Computed values

crystal, symmetry, case, theory, remark, result
Si₂CN₄ (silicon carbodiimide nitride), "Aea2, No. 41", "Cr atom occupying a C lattice site (Cr_C), Δμ_Cr = -1.75 eV, Δμ_C = 0 eV, relative to the elemental phases", r2SCAN with HSE06 band edges, the host itself is unstable; the chemical potentials are unsure; not converged with the cell's size; an unsure finite-size correction; not checked against measurements, "E_f(q = -3, E_F = E_VBM) 17.16 eV; E_f(q = -4, E_F = E_VBM) 23.17 eV"
InAl3As4, P-43m, "Si on As's site, an ordered alloy, with the pure elements as reservoirs", hybrid DFT (HSE06), not converged with the cell's size; not checked against measurements, "E_f(q = 0, E_F = E_VBM) 2.48 eV"
clausthalite (lead(II) selenide), -, "interstitial Cl (Clᵢ), dopant-favourable growth limit, μ_Cl − μ_Cl(elemental) = -1.52 eV", r2SCAN+rVV10 with HSE06 band edges, a lower state may be missing; not checked against measurements, "E_f(q = -1, E_F = E_VBM) 2.53 eV; E_form (E_F at midgap) 2.17 eV"
zinc-blende AlP, F-43m, "Ba on Al's site, in the growth that favours it most, with chemical potentials relative to the elements of -2.41 eV for Ba and -1.19 eV for Al", r2SCAN with HSE06 band edges, not converged with the cell's size; not checked against measurements, "E_f(q = +2, E_F = E_VBM) 3.31 eV; E_f(q = +1, E_F = E_VBM) 3.06 eV; E_f(q = 0, E_F = E_VBM) 3.82 eV; E_f(q = -1, E_F = E_VBM) 5.24 eV; E_form (E_F at midgap) 3.82 eV"
ZrSiO₄ (zirconium orthosilicate), "I4₁/amd, No. 141", "Cd atom occupying a Zr lattice site (Cd_Zr), optimal growth conditions for doping, Cd at -1.59 eV and Zr at -9.21 eV on a chemical-potential scale where the pure elements are 0", r2SCAN with HSE06 band edges + a polaron self-interaction correction, not checked against measurements, "E_f(q = -1, E_F = E_VBM) 5.79 eV"
beta-MoSi2, P6222, "interstitial Pt, in the growth that favours it most, with chemical potentials relative to the elements of -1.04 eV for Pt", r2SCAN with HSE06 band edges, an unsure finite-size correction; a lower state may be missing; the defect may not keep this charge in a larger cell; not checked against measurements, "E_f(q = -3, E_F = E_VBM) 6.97 eV; E_f(q = -4, E_F = E_VBM) 7.95 eV"
ζ-niobia, -, "interstitial Ag (Agᵢ), dopant-favourable growth limit, μ_Ag − μ_Ag(elemental) = 0 eV", r2SCAN with HSE06 band edges, a lower state may be missing; not checked against measurements, "E_f(q = +3, E_F = E_VBM) -3.82 eV; E_f(q = +2, E_F = E_VBM) -2.44 eV; E_f(q = +1, E_F = E_VBM) -0.96 eV; E_form (E_F at midgap) 1.07 eV"
HfSiO4, I41/amd, "interstitial Pd, with the pure elements as reservoirs", hybrid DFT (HSE06), a lower state may be missing; a hybrid suits this metal reservoir poorly; not checked against measurements, "E_f(q = 0, E_F = E_VBM) 5.35 eV; E_f(q = -2, E_F = E_VBM) 16.71 eV; E_f(q = -4, E_F = E_VBM) 30.30 eV"
tetragonal barium titanium oxide, -, "Br atom occupying an O lattice site (Br_O), substitutional 1b site bonded to 2 Ti, mean bond length at the site 2.05 Å, chemical-potential limit that minimises the formation energy, μ_Br − μ_Br(elemental) = -2.98 eV, μ_O − μ_O(elemental) = -4.87 eV", r2SCAN with HSE06 band edges, the perfect host is probably unstable at 0 K; not checked against measurements, "E_f(q = +1, E_F = E_VBM) 0.38 eV; E_form (E_F at midgap) 2.03 eV"